First-principles data

We ran DFT (PBEsol) on W16PbBa7O48 (C2/m, no. 12) and found that its B0 is 104 GPa.

We ran r2SCAN meta-GGA on Tm3NdS6 (P21/m, no. 11) and found that its B0 is 87 GPa.